{"formula": "clean stepped Si(001)-2×1 with rebonded SB steps", "case": "reaction Si3H8(g) → SiH(SiH3)2* + H* (dissociative adsorption) at the two atoms of the upper terrace's last dimer (bare Si and bare Si), slab model with a 4.73 nm² lateral cell", "xc": "transition-state theory on rev-vdW-DF2//r²SCAN+rVV10", "remark": "r2SCAN+rVV10 missed its lab check on barriers; the steps were kept buckled, though a level form with spins is lower in some methods", "log10 k (s⁻¹) for barrier crossing from the adsorbed state, 800 °C": 10.4, "log10 k (s⁻¹) for barrier crossing from the adsorbed state, 1000 °C": 10.7}